Simulation summary

| Compound | System | Theory | Remark | Result |
|---|---|---|---|---|
| the reaction Al(CH3)2* + ZrBr4* → Al(CH3)2Br* + ZrBr3* on Al-terminated D023-ZrAl3(110) | - | harmonic transition-state theory on rev-vdW-DF2 | this method missed its lab check on barriers | log10 of the site-normalized forward rate constant in s⁻¹ at unit coverages, 200 °C 5.7; log10 of the site-normalized forward rate constant in s⁻¹ at unit coverages, 300 °C 6.8; log10 of the site-normalized forward rate constant in s⁻¹ at unit coverages, 400 °C 7.6; base-10 logarithm of the per-site reverse rate constant in s⁻¹ at 300 °C and unit coverages 9.7 |
| decomposition of surface-bound CHC(O)CHC(CH)O to surface-bound CHC(O)CC(CH)O and hydrogen adatom on Ir(100) | - | harmonic transition-state theory on RPBE//rev-vdW-DF2 | the barrier may be far too high, as the top wasn't joined to the reactant; no saddle, as the path falls straight to the products | log10 of the forward rate constant in s⁻¹ at 200 °C 13.0; log10 of the forward rate constant in s⁻¹ at 300 °C 13.1; log10 of the forward rate constant in s⁻¹ at 400 °C 13.1; base-10 logarithm of the per-site reverse rate constant in s⁻¹ at 300 °C and unit coverages 4.0 |
| N₂H₄* dissociation to NH₂NH* + H* on C₂H₅/Ru(101̄5) with 5.9 C₂H₅ species/nm² | supercell area of 1.35 nm² | harmonic transition-state theory on RPBE//rev-vdW-DF2 | the layer has a lower arrangement that the search missed; the barrier may be too high, as the path starts above the reactants' lowest state; the search may have missed a lower arrangement of the layer; the reactant is unbound in this method, so this means little | log10 of the forward rate constant in s⁻¹ at 200 °C 1.4; log10 of the forward rate constant in s⁻¹ at 300 °C 3.3; log10 of the forward rate constant in s⁻¹ at 400 °C 4.6 |
| Si₃H₈* → SiH₃SiH₂SiH₂* + H*, Co/Si-terminated CoSi(100), 1.3 iPr-amd nm⁻² precoverage | 1.56 nm² cell, iPr-amd: N,N'-diisopropylacetamidinate | harmonic transition-state theory on RPBE//rev-vdW-DF2 | an adsorbate has partly split; an adsorbed state may be short-lived; it may split as it lands; no saddle, as the path falls straight to the products | log10 of the forward rate constant in s⁻¹ at 200 °C 11.3; log10 of the forward rate constant in s⁻¹ at 300 °C 11.6; log10 of the forward rate constant in s⁻¹ at 400 °C 11.8 |
| the reaction H2* → 2 H* on Mo(110) precovered with 1.7 acac per nm² | 1.75 nm² cell, acac: acetylacetonate | harmonic transition-state theory on RPBE//rev-vdW-DF2 | the search may have missed a lower arrangement of the layer | log10 of the forward rate constant in s⁻¹ at 200 °C 13.0; log10 of the forward rate constant in s⁻¹ at 300 °C 13.1; log10 of the forward rate constant in s⁻¹ at 400 °C 13.1; base-10 logarithm of the per-site reverse rate constant in s⁻¹ at 300 °C and unit coverages 2.9; common logarithm of the reaction probability per surface collision from the gas phase at 300 °C, layer blocking not included -0.5 |
| the reaction SiCl* + H* → HCl* + Si* on Rh(100) | - | harmonic transition-state theory on r2SCAN+rVV10//rev-vdW-DF2 | the same calculation in rev-vdW-DF2 missed its lab check on barriers; the path's real top is probably higher; probably too high; only an estimate, as no saddle converged; a reactant or product has no intact minimum | log10 of the site-normalized forward rate constant in s⁻¹ at unit coverages, 200 °C -7.4; log10 of the site-normalized forward rate constant in s⁻¹ at unit coverages, 300 °C -3.5; log10 of the site-normalized forward rate constant in s⁻¹ at unit coverages, 400 °C -0.8 |
| reaction RuCl₂(CO)₃* + AlH₃* → RuCl(CO)₃* + AlH₃Cl* on the Al/Ru-terminated RuAl(110) surface | - | harmonic transition-state theory on RPBE//rev-vdW-DF2 | a much lower path may exist; the path's real top is probably higher; only an estimate, as no saddle converged | log10 of the site-normalized forward rate constant in s⁻¹ at unit coverages, 200 °C -10.8; log10 of the site-normalized forward rate constant in s⁻¹ at unit coverages, 300 °C -6.5; log10 of the site-normalized forward rate constant in s⁻¹ at unit coverages, 400 °C -3.6; base-10 logarithm of the per-site reverse rate constant in s⁻¹ at 300 °C and unit coverages -9.3 |
| the reaction Si3H8* → SiH3SiH2* + SiH3* on Si-terminated TaSi2(10-12) precovered with 7.9 Br per nm² | 1.53 nm² cell | harmonic transition-state theory on rev-vdW-DF2 | this method missed its lab check on clean surfaces' barriers; the surface itself rearranges; an adsorbed state may be short-lived; it may split as it lands; the layer has a lower arrangement that the search missed; the layer rearranges into a higher form than its reference, and a lower one may exist; may include a further rebuilding of the surface; only an estimate, as no saddle converged | log10 of the forward rate constant in s⁻¹ at 200 °C -17.6; log10 of the forward rate constant in s⁻¹ at 300 °C -12.7; log10 of the forward rate constant in s⁻¹ at 400 °C -9.3 |
| reaction Al(CH3)(Cp)* → Al(CH3)* + (Cp)* on Al/Rh-terminated RhAl(110) | - | harmonic transition-state theory on RPBE//rev-vdW-DF2 | an adsorbate's ring lies on the surface, and has nearly left its metal | log10 of the forward rate constant in s⁻¹ at 200 °C 11.4; log10 of the forward rate constant in s⁻¹ at 300 °C 11.7; log10 of the forward rate constant in s⁻¹ at 400 °C 12.0 |
| surface reaction Mo(NH₃)(PF₃)₄(ads) → Mo(NH₂)(PF₃)₄(ads) + H(ads) on the Mo/N-terminated (001) plane of β-Mo₂N | - | harmonic transition-state theory on optB88-vdW//rev-vdW-DF2 | the same calculation in rev-vdW-DF2 missed its lab check on barriers | log10 of the forward rate constant in s⁻¹ at 200 °C 6.5; log10 of the forward rate constant in s⁻¹ at 300 °C 7.5; log10 of the forward rate constant in s⁻¹ at 400 °C 8.2; base-10 logarithm of the per-site reverse rate constant in s⁻¹ at 300 °C and unit coverages -6.9 |
| reaction RuF5* + Si* → RuF4* + SiF* on Ru/Si-terminated CsCl-type RuSi(110) precovered with 14.4 Si per nm² | supercell area of 0.97 nm² | harmonic transition-state theory on optB88-vdW//rev-vdW-DF2 | the same calculation in rev-vdW-DF2 missed its lab check on clean surfaces' barriers; an adsorbed state may be short-lived; it may split as it lands; the surface itself rearranges; the barrier may be far too high, as the path may not begin at the reactant's lowest pose; the path may rise further; only an estimate, as no saddle converged; may be too fast, as any rise to the separated fragments isn't counted | log10 of the site-normalized forward rate constant in s⁻¹ at unit coverages, 200 °C -4.7; log10 of the site-normalized forward rate constant in s⁻¹ at unit coverages, 300 °C -1.5; log10 of the site-normalized forward rate constant in s⁻¹ at unit coverages, 400 °C 0.7 |
| bond-breaking step that turns adsorbed CH₃CH(CH₃)N into adsorbed CH₃CH(CH₂)N plus hydrogen adatom on Co/Si-terminated CoSi₂(110) | - | harmonic transition-state theory on RPBE//rev-vdW-DF2 | - | log10 of the forward rate constant in s⁻¹ at 200 °C -0.4; log10 of the forward rate constant in s⁻¹ at 300 °C 1.8; log10 of the forward rate constant in s⁻¹ at 400 °C 3.4; base-10 logarithm of the per-site reverse rate constant in s⁻¹ at 300 °C and unit coverages 7.9 |